* ordered In0.5Ga0.5S (space group I4/mcm), valence-band holes: HSE06+SOC Seebeck coefficient (1e+18 cm⁻³ doping, 900 K) -12 uV/K, Seebeck coefficient (1e+19 cm⁻³ doping, 900 K) 12 uV/K, Seebeck coefficient (1e+20 cm⁻³ doping, 900 K) 166 uV/K, Seebeck coefficient (1e+21 cm⁻³ doping, 900 K) 108 uV/K
* simmonsite Na2LiAlF6, valence-band holes: HSE06+SOC (remark: The holes are so heavy that they may hop rather than move in bands, which the calculation assumes) Seebeck coefficient (1e+18 cm⁻³ doping, 900 K) 951 uV/K, Seebeck coefficient (1e+19 cm⁻³ doping, 900 K) 753 uV/K, Seebeck coefficient (1e+20 cm⁻³ doping, 900 K) 555 uV/K, Seebeck coefficient (1e+21 cm⁻³ doping, 900 K) 357 uV/K
* ordered Mg0.5Zn0.5O (space group P3m1), free carriers (electrons): HSE06+SOC Seebeck coefficient (1e+18 cm⁻³ doping, 900 K) -482 uV/K, Seebeck coefficient (1e+19 cm⁻³ doping, 900 K) -288 uV/K, Seebeck coefficient (1e+20 cm⁻³ doping, 900 K) -118 uV/K
* Hg2CdTeSe2 (space group Cmc2_1), free carriers (electrons): HSE06+SOC Seebeck coefficient (1e+18 cm⁻³ doping, 900 K) -164 uV/K, Seebeck coefficient (1e+19 cm⁻³ doping, 900 K) -113 uV/K
* SrP (space group P-62m), valence-band holes: r²SCAN+SOC (remark: The undoped crystal's own electrons and holes change the coefficient by 10 μV/K or more up to 10¹⁹ per cm³ at 900 K, and the second set's often at heavier doping and lower temperature too. Those values hang on the gap, and on giving electrons and holes the same relaxation time. r2SCAN usually makes a gap too narrow. HSE06 gives these bands a gap of 1.12 eV) Seebeck coefficient (1e+18 cm⁻³ doping, 900 K) 93 uV/K, Seebeck coefficient (1e+19 cm⁻³ doping, 900 K) 430 uV/K, Seebeck coefficient (1e+20 cm⁻³ doping, 900 K) 257 uV/K, Seebeck coefficient (1e+21 cm⁻³ doping, 900 K) 93 uV/K
* CdAl4As4S (space group R3m), free carriers (electrons): r²SCAN+SOC Seebeck coefficient (1e+18 cm⁻³ doping, 900 K) -624 uV/K, Seebeck coefficient (1e+19 cm⁻³ doping, 900 K) -426 uV/K, Seebeck coefficient (1e+20 cm⁻³ doping, 900 K) -234 uV/K, Seebeck coefficient (1e+21 cm⁻³ doping, 900 K) -81 uV/K
* LuBiO4 (space group C2/c), free carriers (electrons): r²SCAN+SOC (remark: The undoped crystal's own electrons and holes change the coefficient by 10 μV/K or more up to 10¹⁸ per cm³ at 900 K, and the second set's often at heavier doping and lower temperature too. Those values hang on the gap, and on giving electrons and holes the same relaxation time. r2SCAN usually makes a gap too narrow. HSE06 gives these bands a gap of 2.07 eV) Seebeck coefficient (1e+18 cm⁻³ doping, 900 K) -474 uV/K, Seebeck coefficient (1e+19 cm⁻³ doping, 900 K) -299 uV/K, Seebeck coefficient (1e+20 cm⁻³ doping, 900 K) -130 uV/K
* germanium monotelluride (space group Pnma), valence-band holes: HSE06+SOC Seebeck coefficient (1e+18 cm⁻³ doping, 900 K) -13 uV/K, Seebeck coefficient (1e+19 cm⁻³ doping, 900 K) 274 uV/K, Seebeck coefficient (1e+20 cm⁻³ doping, 900 K) 201 uV/K, Seebeck coefficient (1e+21 cm⁻³ doping, 900 K) 77 uV/K
* TlSbP2S6 (space group P2_1), free carriers (electrons): r²SCAN+SOC Seebeck coefficient (1e+18 cm⁻³ doping, 900 K) -729 uV/K, Seebeck coefficient (1e+19 cm⁻³ doping, 900 K) -531 uV/K, Seebeck coefficient (1e+20 cm⁻³ doping, 900 K) -334 uV/K, Seebeck coefficient (1e+21 cm⁻³ doping, 900 K) -146 uV/K
* Ag3(SO4)F (space group P-43m), electrons: r²SCAN+SOC Seebeck coefficient (1e+18 cm⁻³ doping, 900 K) -525 uV/K, Seebeck coefficient (1e+19 cm⁻³ doping, 900 K) -332 uV/K, Seebeck coefficient (1e+20 cm⁻³ doping, 900 K) -151 uV/K
* 2H-WS2 (space group P63/mmc), electrons: r²SCAN+SOC (remark: The undoped crystal's own electrons and holes change the coefficient by 10 μV/K or more up to 10¹⁸ per cm³ at 900 K, and the second set's often at heavier doping and lower temperature too. Those values hang on the gap, and on giving electrons and holes the same relaxation time. r2SCAN usually makes a gap too narrow. HSE06 gives these bands a gap of 1.60 eV) Seebeck coefficient (1e+18 cm⁻³ doping, 900 K) -743 uV/K, Seebeck coefficient (1e+19 cm⁻³ doping, 900 K) -568 uV/K, Seebeck coefficient (1e+20 cm⁻³ doping, 900 K) -371 uV/K, Seebeck coefficient (1e+21 cm⁻³ doping, 900 K) -180 uV/K
* strontium zinc oxide (space group Pnma), valence-band holes: r²SCAN+SOC Seebeck coefficient (1e+18 cm⁻³ doping, 900 K) 810 uV/K, Seebeck coefficient (1e+19 cm⁻³ doping, 900 K) 611 uV/K, Seebeck coefficient (1e+20 cm⁻³ doping, 900 K) 413 uV/K, Seebeck coefficient (1e+21 cm⁻³ doping, 900 K) 218 uV/K
* BiWSbO6 (space group C2), free carriers (electrons): r²SCAN+SOC Seebeck coefficient (1e+18 cm⁻³ doping, 900 K) -650 uV/K, Seebeck coefficient (1e+19 cm⁻³ doping, 900 K) -452 uV/K, Seebeck coefficient (1e+20 cm⁻³ doping, 900 K) -256 uV/K, Seebeck coefficient (1e+21 cm⁻³ doping, 900 K) -91 uV/K
* rubidium diuranate (space group P2_1/c), free carriers (electrons): r²SCAN+SOC Seebeck coefficient (1e+18 cm⁻³ doping, 900 K) -719 uV/K, Seebeck coefficient (1e+19 cm⁻³ doping, 900 K) -522 uV/K, Seebeck coefficient (1e+20 cm⁻³ doping, 900 K) -324 uV/K, Seebeck coefficient (1e+21 cm⁻³ doping, 900 K) -133 uV/K
* La4As2O4S5 (space group P1), free carriers (electrons): r²SCAN+SOC Seebeck coefficient (1e+18 cm⁻³ doping, 900 K) -750 uV/K, Seebeck coefficient (1e+19 cm⁻³ doping, 900 K) -551 uV/K, Seebeck coefficient (1e+20 cm⁻³ doping, 900 K) -353 uV/K, Seebeck coefficient (1e+21 cm⁻³ doping, 900 K) -152 uV/K
* AgSc(CO3)2 (space group C2/c), valence-band holes: r²SCAN+SOC (remark: The holes are so heavy that they may hop rather than move in bands, which the calculation assumes) Seebeck coefficient (1e+18 cm⁻³ doping, 900 K) 844 uV/K, Seebeck coefficient (1e+19 cm⁻³ doping, 900 K) 645 uV/K, Seebeck coefficient (1e+20 cm⁻³ doping, 900 K) 447 uV/K, Seebeck coefficient (1e+21 cm⁻³ doping, 900 K) 246 uV/K
* Ag2PdSnF8 (space group P-1), free carriers (electrons): HSE06+SOC Seebeck coefficient (1e+18 cm⁻³ doping, 900 K) -772 uV/K, Seebeck coefficient (1e+19 cm⁻³ doping, 900 K) -574 uV/K, Seebeck coefficient (1e+20 cm⁻³ doping, 900 K) -375 uV/K, Seebeck coefficient (1e+21 cm⁻³ doping, 900 K) -176 uV/K
* silver niobium oxide (space group Cmcm), free carriers (electrons): r²SCAN+SOC Seebeck coefficient (1e+18 cm⁻³ doping, 900 K) -708 uV/K, Seebeck coefficient (1e+19 cm⁻³ doping, 900 K) -512 uV/K, Seebeck coefficient (1e+20 cm⁻³ doping, 900 K) -319 uV/K, Seebeck coefficient (1e+21 cm⁻³ doping, 900 K) -144 uV/K
* theta-TaN (space group P-6m2), electrons: HSE06+SOC Seebeck coefficient (1e+18 cm⁻³ doping, 900 K) 50 uV/K, Seebeck coefficient (1e+19 cm⁻³ doping, 900 K) 40 uV/K, Seebeck coefficient (1e+20 cm⁻³ doping, 900 K) -52 uV/K, Seebeck coefficient (1e+21 cm⁻³ doping, 900 K) -102 uV/K
* β-K2Hg3Ge2S8, free carriers (electrons): HSE06+SOC Seebeck coefficient (1e+18 cm⁻³ doping, 900 K) -525 uV/K, Seebeck coefficient (1e+19 cm⁻³ doping, 900 K) -329 uV/K, Seebeck coefficient (1e+20 cm⁻³ doping, 900 K) -150 uV/K
* AgBiMo4O14 (space group I4), valence-band holes: HSE06+SOC (remark: The holes are so heavy that they may hop rather than move in bands, which the calculation assumes) Seebeck coefficient (1e+18 cm⁻³ doping, 900 K) 788 uV/K, Seebeck coefficient (1e+19 cm⁻³ doping, 900 K) 590 uV/K, Seebeck coefficient (1e+20 cm⁻³ doping, 900 K) 391 uV/K, Seebeck coefficient (1e+21 cm⁻³ doping, 900 K) 190 uV/K
* CaAg2MgF6 (space group P2_1/c), valence-band holes: r²SCAN+SOC (remark: The holes are so heavy that they may hop rather than move in bands, which the calculation assumes) Seebeck coefficient (1e+18 cm⁻³ doping, 900 K) 929 uV/K, Seebeck coefficient (1e+19 cm⁻³ doping, 900 K) 731 uV/K, Seebeck coefficient (1e+20 cm⁻³ doping, 900 K) 533 uV/K, Seebeck coefficient (1e+21 cm⁻³ doping, 900 K) 335 uV/K
* In2TeS4 (space group I4/m), free carriers (electrons): r²SCAN+SOC Seebeck coefficient (1e+18 cm⁻³ doping, 900 K) -615 uV/K, Seebeck coefficient (1e+19 cm⁻³ doping, 900 K) -417 uV/K, Seebeck coefficient (1e+20 cm⁻³ doping, 900 K) -227 uV/K, Seebeck coefficient (1e+21 cm⁻³ doping, 900 K) -88 uV/K
* Ba(C2H2O4)(C2O4)·2H2O (space group C2/c), holes: HSE06+SOC (remark: The holes are so heavy that they may hop rather than move in bands, which the calculation assumes) Seebeck coefficient (1e+18 cm⁻³ doping, 900 K) 799 uV/K, Seebeck coefficient (1e+19 cm⁻³ doping, 900 K) 601 uV/K, Seebeck coefficient (1e+20 cm⁻³ doping, 900 K) 402 uV/K, Seebeck coefficient (1e+21 cm⁻³ doping, 900 K) 197 uV/K